First-principles data

## Bi atom inserted into amorphous Ni55W45, optimized from starting points in the largest free-volume pockets, avg. over sites
DFT-r2SCAN results
remark: this method missed its lab check; a learned potential made the glass; other atoms move most in some hops; single hops understate the barrier to diffusion
barrier of the easiest single hop: 1.87 eV

## polar orthorhombic Pca21 phase of HfO2 with selenium on 1.56% of the anion sites, no applied stress, Hf32O63Se model cell, single-domain crystal, axis convention: 1 the longest axis, 3 parallel to P on the fluorite-referenced branch
DFT-r2SCAN results
remark: not checked against measurements
elastic constant C11: 374 GPa
elastic constant C22: 397 GPa
elastic constant C33: 388 GPa
elastic constant C23: 129 GPa
elastic constant C13: 105 GPa
elastic constant C12: 146 GPa

## bare Al(111), ordered monolayer of the thiol C4H10S (R-SH → RS* + ½ H2, R = butyl), 4.84 molecules per nm², 1 per cell
rev-vdW-DF2 results
remark: this kind of calculation missed its lab check; such changes were mostly too negative; a thicker slab binds a little more weakly
change in work function on coating: -0.97 eV

## clean Ru(0001), O atom (bonded to C and Ru, and to Ru of the surface; O-C 1.39 Å, O-Ru 2.08 Å, O-surface Ru 2.04 Å) of intact adsorbed Ru(acac)3, coverage = 0.63/nm2
RPBE ΔSCF on r²SCAN+rVV10 geometries results
remark: its lab check passed, but had no case like this; partly dissociated, with a bond stretched by over 18%
core-level O 1s binding energy (from the Fermi level, calibrated to one measured line): 531.25 eV

## non-crystalline Ga-Zn oxide of metal composition Ga:Zn = 2:1, O atom (bonded to 2 Ga and 1 Zn; 3.08 Å from the defect) at an O vacancy holding one H (charge +1; as H on metal; the missing O was bonded to 2 Ga and 1 Zn; nearest metals Ga at 1.9 Å, Zn at 2.0 Å, Ga at 2.5 Å, Ga at 2.5 Å and Zn at 3.5 Å)
LAK on r²SCAN geometries results
remark: such values missed their lab check; a learned potential made the glass; includes a lasting rearrangement of the glass
quadrupole coupling C_Q of ¹⁷O: 5.24 MHz

## amorphous In-Ga-Zn-O (In:Ga:Zn = 2:3:1), O atom (bonded to 1 In and 2 Ga; 3.06 Å from the defect) at an O vacancy (charge 0; the missing O was bonded to 2 Ga and 1 Zn; nearest metals Ga at 1.5 Å, Zn at 1.8 Å, In at 2.5 Å, Ga at 3.0 Å and Zn at 3.2 Å)
DFT-r2SCAN results
remark: not checked against measurements; a learned potential made the glass; with the core hole its sign may differ
initial-state O 1s binding-energy shift (relative to its element's mean in the defect-free film): -0.60 eV
initial-state O 1s binding-energy shift (relative to the same atom without the defect): -0.37 eV

## InP, Si_In-Mg_In associate, net charge 0 e
DFT-r2SCAN results
remark: such values missed their lab check, which had only other elements; one k-point can split like atoms by about 0.3 eV
initial-state P 2p binding-energy shift from the perfect crystal (one atom 1.3 Å from the defect's centre): 0.02 eV
initial-state P 2p binding-energy shift from the perfect crystal (mean over 2 atoms 3.1 Å from the defect's centre): 0.42 eV
initial-state P 2p binding-energy shift from the perfect crystal (mean over 2 atoms 3.3 Å from the defect's centre): -0.49 eV
initial-state In 3d binding-energy shift from the perfect crystal (mean over 4 atoms 3.5 Å from the defect's centre): 0.09 eV
initial-state P 2p binding-energy shift from the perfect crystal (one atom 4.2 Å from the defect's centre): 0.46 eV
initial-state P 2p binding-energy shift from the perfect crystal (one atom 4.4 Å from the defect's centre): -0.48 eV

## amorphous-phase Si4O5N2, reaction Si-N + HBr → Si-Br + H-N of one molecule with one Si-N bond, on average for 3 bonds taken as representative
r²SCAN+rVV10 results
remark: barely checked against measurements; a learned potential made the glass; probably about 0.2 eV too low, to judge by coupled cluster on molecules; many such bonds gave no path; at some sites the attacked bond doesn't fully break
transition-state energy (relative to the free gas and the empty glass): 1.66 eV
activation barrier (from the molecule's lowest state beside the bond): 1.66 eV

## Hf-site Zn near the a-HfO2/a-In3GaZn2O8 interface, a-HfO2 side, 1.7 Å from interface 2, site with 6 O nearest neighbors
TASK results
remark: one site in one model; involves a charge at which the stack's own anions bond to each other; not converged with the cell's size; the same calculation in HSE06 missed its lab check
effective correlation energy U (charge +1): -0.46 eV
effective correlation energy U (charge -1): -0.19 eV

## Ru substituting for Si at the Σ5 (310)[001] symmetric tilt grain boundary of fluorite CoSi2, solute coverage 1.12 atoms/nm²
RPBE results
remark: not checked against measurements; a lower structure may exist
segregation energy from the same sort of site in bulk CoSi2 (negative if bound) (most stable site): -1.20 eV

## amorphous In-Ga-Zn-O (In:Ga:Zn = 1:1:4), O atom (bonded to 4 Zn; 3.40 Å from the defect) at interstitial H (charge -1; as a hydroxyl; nearest metals Zn at 2.3 Å, Zn at 2.7 Å, Zn at 2.7 Å, Ga at 2.8 Å and In at 2.8 Å)
DFT-r2SCAN results
remark: not checked against measurements; a learned potential made the glass; metals trap two of the electrons, and in HSE06 such forms are almost never as stable as charge +1; includes a lasting rearrangement of the glass; without the cell's charged background, about 0.2 eV higher per unit of positive charge; with the core hole its sign may differ
initial-state O 1s binding-energy shift (relative to its element's mean in the defect-free film): 0.71 eV
initial-state O 1s binding-energy shift (relative to the same atom without the defect): 0.63 eV

## hexagonal Ti (P6_3/mmc), iridium diffusing by the vacancy mechanism, substitutional on the Ti site, paired with V_Ti
RPBE on r²SCAN geometries results
remark: not checked against measurements; a lower path may be missing
migration barrier (within the (001) plane): 0.88 eV
top of the highest hop in which the guest moves (above the lowest guest-vacancy pair): 0.88 eV

## amorphous-phase LaAlO3, reaction La-O + H2 → La-H + H-O of one molecule with one La-O bond, lanthanum–oxygen bond of 2.68 Å taken as representative, attacked lanthanum with 6 O neighbours, leaving oxygen bonded to 1 Al and 3 La at 92°, 100° and 141° to the bond, before any molecule is present
r²SCAN+rVV10 results
remark: a learned potential made the glass
Bader charge of the attacked La: 2.19 e
Bader charge of the leaving O: -1.51 e

## gaseous PdF(acac), name: (acetylacetonato)fluoropalladium
G0W0@ωB97X-D3(BJ)//ωB97X-D3(BJ) results
remark: not checked against measurements
binding energy of occupied level 7 (counted from the highest, with levels of like energy grouped): 11.9 eV
binding energy of occupied level 8 (counted from the highest, with levels of like energy grouped): 12.7 eV
binding energy of occupied level 9 (counted from the highest, with levels of like energy grouped): 13.5 eV
binding energy of occupied level 10 (counted from the highest, with levels of like energy grouped): 13.6 eV
binding energy of occupied level 11 (counted from the highest, with levels of like energy grouped): 13.9 eV
binding energy of occupied level 12 (counted from the highest, with levels of like energy grouped): 14.4 eV

## clean Ir(111), band of the Ir-O stretch of O bonded to Ir and Mo (2 modes per cell) at the reacting site after the step MoO2Cl2 → MoO2Cl* + Cl*, 1.0 nm² per periodic cell
DFT-PBEsol results
remark: not checked against measurements; the product may have lower forms
infrared intensity (per cell, field normal to the surface): 0.1 km/mol

## α-quartz SiO2, Ir_i defect, charge +2, spin 1/2, about C1 symmetry, nucleus: Si with 4 O at 1.58 to 1.68 Å, 2.94 Å from the atom with the most spin
PBEsol on HSE06 geometries results
net spin on the atom (in its Voronoi cell): 0.001 electrons

## amorphous-phase Hf2Si2O5N2, reaction Si-O + HBr → Si-Br + H-O of one molecule with one Si-O bond, at one 1.6 Å bond picked for a low transition state and for a low product, with the attacked Si bonded to 3 O and 1 N, and the leaving O to 1 Si and 1 Hf at an angle of 137° to the bond
r²SCAN on r²SCAN+rVV10 geometries results
remark: the same calculation in r2SCAN+rVV10 missed its lab check on reaction energies; a learned potential made the glass; other bonds change too; the search is unsure in glasses with a metal; the attacked bond doesn't fully break
reaction energy (from the free gas and the empty glass, negative if favourable): 0.44 eV

## cubic Y2O3 (Ia-3), Hf on Y's site next to interstitial H, charge -1, spin 1/2, on the Y site with 6 O at a mean 2.28 Å, about C1 symmetry
PBEsol on HSE06 geometries results
net spin on all the H atoms: 0.00 electrons
net spin on all the Hf atoms: 0.01 electrons
net spin on all the O atoms: 0.40 electrons
net spin on all the Y atoms: 0.60 electrons

## gaseous NsBu2, name: di-sec-butylaminyl radical
G0W0@ωB97X-D3(BJ)//ωB97X-D3(BJ) results
remark: not checked against measurements
binding energy of occupied level 7 (counted from the highest, with levels of like energy grouped): 12.1 eV
binding energy of occupied level 8 (counted from the highest, with levels of like energy grouped): 12.3 eV
binding energy of occupied level 9 (counted from the highest, with levels of like energy grouped): 12.3 eV
binding energy of occupied level 10 (counted from the highest, with levels of like energy grouped): 12.6 eV
binding energy of occupied level 11 (counted from the highest, with levels of like energy grouped): 13.1 eV
binding energy of occupied level 12 (counted from the highest, with levels of like energy grouped): 13.5 eV

## reaction Zr(MeCp)2* + H* → Zr(MeCp)* + MeCpH* on Si-terminated ZrSi2(021) (axes c < a < b), MeCpH: 1-methylcyclopentadiene
rev-vdW-DF2 results
remark: this method missed its lab check; the saddle is only one stage's, and another may be higher; DFT didn't follow the whole path
activation barrier from the separately adsorbed reactants: 2.19 eV

## GaN, H_i-Sn_Ga associate, total spin moment of 1 μB in the +1 charge state and 0 μB in the 0 charge state, with a metastable structure in the +1 charge state
r²SCAN + one-dimensional multiphonon theory with HSE06 coupling results
remark: one charge is never the lowest (negative U); such values missed their lab check badly, and real capture can be far faster
direct multiphonon capture cross-section at 300 K (hole capture at charge 0): 1.5e-15 cm²

## monoclinic ZrO2 (P21/c), Os on Zr's site, charge -3, spin 1/2, about C1 symmetry, nucleus: Zr with 7 O at 2.06 to 2.22 Å, 3.55 Å from the atom with the most spin
r²SCAN on HSE06 geometries results
remark: hardly checked against measurements for such a metal; this charge is never the stable one; the isotropic part is numerically unsure by about 3 MHz; the isotropic part lacks core polarization; in a test radical the isotropic part was over 25% off the all-electron value
isotropic ⁹¹Zr hyperfine coupling a: -5.45 MHz

## SiH3N(CH3)2* → SiH2N(CH3)2* + H* on Si-terminated Mo3Si(110) with 8.9 Si/nm² preadsorbed, slab cell with a surface area of 1.35 nm²
rev-vdW-DF2 results
Si-H distance in the transition state (breaking bond): 1.76 Å
magnitude of the transition state's imaginary frequency (rigid slab): 113 cm-1
net Bader charge on the adsorbate in the transition state: -0.46 e
zero-point correction to the forward barrier: -0.08 eV

## tetragonal Ti2CN (I4_1/amd), Au_i defect, atomically ordered alloy
RPBE on r²SCAN geometries results
remark: not checked against measurements; it pushes an atom of C off its site
solution energy (against bulk Au): 9.75 eV